Simulation summary

Task: estimate the r²SCAN result for Ag4GeCS6 (space group Cm).
Answer: volume 22.5 Å³ per atom

Task: estimate the GW (G₀W₀@PBE) result for HfSnSi₂O₈ (space group Immm, #71).
Answer: calculated band gap 4.52 eV

Task: estimate the r²SCAN result for Co₂PtPdNi₄ (space group Pmmm, #47).
Answer: density of states within about 0.2 eV of the Fermi level 1.025 states/eV per atom, spin polarisation near the Fermi level -74.94 % and largest spin moment on one atom 2.067 μB

Task: estimate the r²SCAN+SOC result for Hf3ZrTi2N6 (space group P-1) (-1.6% biaxial strain in the (001) plane).
Answer: density of states within about 0.4 eV of the Fermi level 0.350 states/eV per atom

Q: What does PBEsol give for Rb₂AgInBr₆ (space group Fm3̄m, #225) (+1.2% equibiaxial strain in (001))?
A: The density is 4.466 g/cm³, the mean distance to the nearest neighbour is 2.921 Å, the shortest distance from Br to its first shell of neighbours is 2.688 Å, the longest distance from Br to its first shell of neighbours is 2.802 Å and the strain normal to the (001) plane is -0.942 %.

Q: What does MACE-MPA-0 (machine-learned potential) give for Na₂Mn₂PAs (space group P4mm, #99) (remark: doubtful: it relaxed to a cell whose proportions differ from the given one's by over 8%; without LO-TO splitting)?
A: The highest zone-center phonon is 308 cm⁻¹.

Q: What does LDA give for B2 IrAl (remark: doubtful)?
A: The density of states within about 0.2 eV of the Fermi level is 0.233 states/eV per atom and the mean Fermi velocity is 4.055 10⁵ m/s.

Q: What does GFN1-xTB (tight binding) give for In₄PAs₂Sb (space group R3m, #160)?
A: The volume is 29.2 Å³ per atom.